crystal & space group & method & remark & result \\
\hline
BeHg3Te4 & I-42m & rMS-RPBEl & doubtful: the gap is so narrow that the bands may be crossed or inverted & calculated bandgap energy 0.1 eV \\
Nb3GaC & Cmcm & SOGGA & - & electronic density of states near the Fermi level (within about 0.4 eV) 0.449 states/eV per atom \\
GaAl2N3 & Cc & hybrid DFT (HSE06) & - & volume per atom 11 A^3/atom \\
Ba2ZrSnO6 & Fm-3m & DFT (r2SCAN) & - & volume per atom 14 A^3/atom \\